Simulation summary

Compound, Space group, Case, Theory, Remark, Result
InGa5AlSb7, "R3m, #160", (10-10) plane strained biaxially by +1.6%, PET-MAD-S 1.6 (machine-learned potential), -, elastic strain energy 4.483 meV/atom; average in-plane stress (tensile positive) 1.473 GPa
GaAl2PAs2, "Cm, #8", (001) plane strained biaxially by -0.75%, SevenNet-0+D3(BJ) (machine-learned potential), -, elastic strain energy 0.903 meV/atom; average in-plane stress (tensile positive) -0.882 GPa
Ni5Ge3, "C2/c, #15", "ε_biax = -3% in the (100) plane, all other strains zero", PET-MAD-S 1.6 (machine-learned potential), -, elastic strain energy 26.03 meV/atom; average in-plane stress (tensile positive) -12.52 GPa
Co9S8, "Fm-3m, #225", (110) plane strained biaxially by +1.5%, MACE-MPA-0 (machine-learned potential), -, elastic strain energy 4.293 meV/atom; average in-plane stress (tensile positive) 3.249 GPa
WGeSiO6, "P2, #3", (001) plane strained biaxially by -1%, PET-MAD-S 1.6 (machine-learned potential), -, elastic strain energy 1.471 meV/atom; average in-plane stress (tensile positive) -1.472 GPa
α-GeTe, R3m, +3% biaxial strain in the (0001) plane, MACE-MPA-0 (machine-learned potential), -, elastic strain energy 10.88 meV/atom; average in-plane stress (tensile positive) 2.031 GPa
Cr2VTe4, C2/m, -1% biaxial strain in the (001) plane, MACE-MPA-0 (machine-learned potential), -, elastic strain energy 1.483 meV/atom; average in-plane stress (tensile positive) -0.998 GPa
CoNiSi4, "C2/m, #12", +1.5% uniaxial deformation along [001], GFN1-xTB (tight binding), -, elastic strain energy 0.568 meV/atom; uniaxial stress (tension positive) 0.837 GPa
cubic SrVO3, -, (110) plane strained biaxially by +2.4%, SevenNet-0 (machine-learned potential), -, elastic strain energy 7.502 meV/atom; average in-plane stress (tensile positive) 4.365 GPa
Hg6SSe2Te3, "P3m1, #156", "+5.4% shear, axes [0001] and [1-100]", r²SCAN, -, elastic strain energy 3.470 meV/atom; shear stress τ 0.647 GPa
orthorhombic tridymite (SiO2), "C2221, #20", -4.5% uniaxial deformation along [010], non-SCC DFTB (tight binding), -, elastic strain energy 4.827 meV/atom; uniaxial stress (tension positive) -1.905 GPa
NbWTe4, -, "nanosheet, +2% in-plane biaxial strain", GGA-PBE, -, elastic strain energy 7.077 meV/atom; mean normal membrane stress (tension positive) 1.449 N/m
CoNiCu2, "P4mm, #99", (001) plane strained biaxially by -2.4%, EAM (force field), -, elastic strain energy 7.925 meV/atom; average in-plane stress (tensile positive) -4.901 GPa
CdZn5O6, "P3m1, #156", (0001) plane strained biaxially by -0.5%, GGA-PBE, -, elastic strain energy 0.303 meV/atom; average in-plane stress (tensile positive) -0.942 GPa
In2GaPAs2, "Cm, #8", (001) plane strained biaxially by +2%, SevenNet-l3i5 (machine-learned potential), -, elastic strain energy 6.416 meV/atom; average in-plane stress (tensile positive) 1.909 GPa
HfVO4, "Pmc21, #26", +0.5% uniaxial deformation along [001], MACE-MPA-0 (machine-learned potential), -, elastic strain energy 0.081 meV/atom; uniaxial stress (tension positive) 0.277 GPa
ordered GeS0.5Te0.5, "Cm, #8", (100) plane strained biaxially by -1.5%, LDA, -, elastic strain energy 3.603 meV/atom; average in-plane stress (tensile positive) -1.706 GPa
ordered BiSbSe1.5Te1.5, "Pm, #6", (001) plane strained biaxially by -1%, PET-MAD-S 1.6+D3(BJ) (machine-learned potential), -, elastic strain energy 1.156 meV/atom; average in-plane stress (tensile positive) -0.605 GPa
ZrTiCu2, Amm2, +0.8% biaxial strain in the (100) plane, EAM (force field), doubtful: it relaxed to a cell whose proportions differ from the given one's by over 8%, elastic strain energy 1.075 meV/atom; average in-plane stress (tensile positive) 1.364 GPa
ordered Hg0.5Zn0.5Te, "P3m1, #156", (0001) plane strained biaxially by -1.5%, LDA, -, elastic strain energy 3.767 meV/atom; average in-plane stress (tensile positive) -1.326 GPa
Ba2BiTaO6, R-3, -1% uniaxial strain along [0001], optB88-vdW, -, elastic strain energy 0.661 meV/atom; uniaxial stress (tension positive) -1.361 GPa
YAlO3, R-3c, +1% uniaxial strain along [0001], GGA-PBE, -, elastic strain energy 1.048 meV/atom; uniaxial stress (tension positive) 3.224 GPa
InGa2P3, "Imm2, #44", (001) plane strained biaxially by +2%, GFN1-xTB (tight binding), -, elastic strain energy 5.658 meV/atom; average in-plane stress (tensile positive) 1.906 GPa
RuWO5, "Amm2, #38", "+1.12% shear, axes [010] and [001]", MACE-MPA-0 (machine-learned potential), -, elastic strain energy 0.111 meV/atom; shear stress τ 0.232 GPa
InGaSe2, I222, -1% uniaxial strain along [010], MACE-MPA-0 (machine-learned potential), -, elastic strain energy 0.329 meV/atom; uniaxial stress (tension positive) -0.398 GPa
Ga5AlN6, "Cm, #8", (001) plane strained biaxially by -1.2%, GGA-PBEsol, -, elastic strain energy 3.789 meV/atom; average in-plane stress (tensile positive) -4.444 GPa
Li4TaBiV2O12, R3, "+2.4% biaxial strain in the (0001) plane, other dimensions held", optB86b-vdW+U, doubtful: it includes the strain energy of another functional's geometry, elastic strain energy 5.758 meV/atom
SrPbTi2O6, "I4mm, #107", -0.75% uniaxial deformation along [100], PET-MAD-S 1.6+D3(BJ) (machine-learned potential), -, elastic strain energy 0.514 meV/atom; uniaxial stress (tension positive) -1.859 GPa
monoclinic Cu2GeS3, "Cc, #9", (001) plane strained biaxially by +2%, GGA-PBEsol, -, elastic strain energy 7.044 meV/atom; average in-plane stress (tensile positive) 3.167 GPa
ordered InP0.5As0.5, "P-4m2, #115", +4.5% uniaxial deformation along [001], RPBE, -, elastic strain energy 9.007 meV/atom; uniaxial stress (tension positive) 2.418 GPa
ordered Ge0.5Si0.5O2, "P21/c, #14", -0.75% uniaxial deformation along [001], PET-OMAD-S (machine-learned potential), -, elastic strain energy 0.480 meV/atom; uniaxial stress (tension positive) -2.414 GPa
Pb2AlNbO6, "P4/mmm, #123", "ε_biax = +2% in the (100) plane, all other strains zero", GGA-PBE, -, elastic strain energy 10.82 meV/atom; average in-plane stress (tensile positive) 6.969 GPa